Ni at the Σ13 (431)[-111] symmetric tilt grain boundary in fcc Cu, substituting for Cu, 1.02 solute atoms per nm² | r2SCAN + Landauer transport (remark: this method missed its lab check on pure metals' clean boundaries; the solute hardly binds there; the solute's site lies off the boundary plane; may not be converged) | solute contribution to the specific grain boundary resistance 0.010 fΩ m² | RA 0.152 fΩ m² | mean electron reflectance 14.9 % | Landauer G/A 0.9836 ×10¹⁵ S/m²
Mo at the (11-21)[1-100] symmetric tilt boundary in hexagonal close-packed Ru, substitutional solute on the Ru site, 4.77 atoms nm⁻² | r2SCAN + Landauer transport (remark: this method missed its lab check on pure metals' clean boundaries; may not be converged) | solute contribution to the specific grain boundary resistance 0.087 fΩ m² | RA 0.483 fΩ m² | mean electron reflectance 43.1 % | Landauer G/A 0.8936 ×10¹⁵ S/m²